Simulation summary

We ran GGA-PBEsol on an atomically thin sheet of TiTaS₂Te₂ (biaxial strain ε∥ = +2%) and found that its electronic DOS in a window of about ±0.2 eV centered on the Fermi energy is 0.595 states/eV per atom, its energy difference ΔE with respect to the unstrained lattice is 6.897 meV per atom and its avg. in-plane σ2D (tension > 0) is 1.603 N/m.